Cd₃HgS₄ in P-4m2, tetragonal was studied in PET-OMAD-S (machine-learned potential), where its C44 equals 24.41 GPa, its Hill-averaged Poisson ratio equals 0.376, its longitudinal acoustic velocity (polycrystalline average) equals 3.826 km s⁻¹, its S-wave velocity of the polycrystalline material equals 1.704 km s⁻¹ and its Debye temperature from elastic constants equals 196.1 K.